When substitutional As on the Te site (As_Te) in HfVS2Te2 (P2/m) (1/8 substitution) is calculated with PBEsol+DMFT, the maximum long-time d-shell magnetic moment in the paramagnetic phase is 1.383 μ_B and the largest unscreened (instantaneous) d-shell local moment is 2.152 μ_B. We ran PBEsol+DMFT on neutral antisite Ti on the Cu sublattice (TiCu) in TiCo4Cu (F-43m) (24-atom supercell) and found that its maximum long-time d-shell magnetic moment in the paramagnetic phase is 0.435 μ_B and its largest unscreened (instantaneous) d-shell local moment is 1.625 μ_B. We ran PBEsol+DMFT on the (001) surface of YFe4Sn6 (I-42m) (4.7-Å-thick slab) and found that its maximum long-time d-shell magnetic moment in the paramagnetic phase is 2.433 μ_B and its largest unscreened (instantaneous) d-shell local moment is 2.676 μ_B. We ran PBEsol+DMFT on neutral antisite As on the Co sublattice (AsCo) (12-fold site) in CrCo5As (P4/mmm) (28-atom supercell) and found that its maximum long-time d-shell magnetic moment in the paramagnetic phase is 0.360 μ_B and its largest unscreened (instantaneous) d-shell local moment is 2.050 μ_B. We ran PBEsol+DMFT on Ge substituting for Au in CuAuO2 (I4122) (1 in 8) and found that its maximum long-time d-shell magnetic moment in the paramagnetic phase is 0.876 μ_B and its largest unscreened (instantaneous) d-shell local moment is 0.953 μ_B. We ran PBEsol+DMFT on a neutral vacant P site (VP) in SrNi6P2 (P4/mmm) (36-atom supercell) and found that its maximum long-time d-shell magnetic moment in the paramagnetic phase is 0.429 μ_B and its largest unscreened (instantaneous) d-shell local moment is 1.042 μ_B. When TaRu3Al2 (P4/mmm) is calculated with PBEsol+DMFT, the maximum long-time d-shell magnetic moment in the paramagnetic phase is 0.069 μ_B and the largest unscreened (instantaneous) d-shell local moment is 1.453 μ_B. When the (110) surface of Ta2WMn (Fm-3m) (8.8 Å film) is calculated with PBEsol+DMFT, the maximum long-time d-shell magnetic moment in the paramagnetic phase is 1.636 μ_B, the largest unscreened (instantaneous) d-shell local moment is 2.574 μ_B and the quasiparticle mass renormalisation is 1.717.